Formula & Method & Heat of formation [eV atom⁻¹] & observed \\
\hline
cubic perovskite YAlO3 & PBEsol & -3.3 & YAlO3 (perovskite, Pnma): formation enthalpy -1813.4 kJ/mol (298 K) \\